We ran PBEsol on Co incorporated on the Ni sublattice in hexagonal PtNi3 in P63/mmc, hexagonal (substituted fraction x = 1/18) and found that its substitution energy is -0.09 eV.

We ran HSE06 on Pb incorporated on the Ga sublattice in tetragonal ordered In0.5Ga0.25Al0.25N in P-42m, tetragonal (substituted fraction x = 1/4) (remark: doubtful: it includes the strain energy of another functional's geometry) and found that its substitution energy is 3.77 eV.

When Bi incorporated on the Sc sublattice (site 2 of 2) in monoclinic Sc6SiSe3S2 in C2/m, monoclinic (substituted fraction x = 1/18) is calculated with r²SCAN, the substitution energy is 4.52 eV.

We ran PBEsol on B incorporated on the Si sublattice in cubic TiOsRuSi in F-43m, cubic (substituted fraction x = 1/8) and found that its substitution energy is 2.83 eV.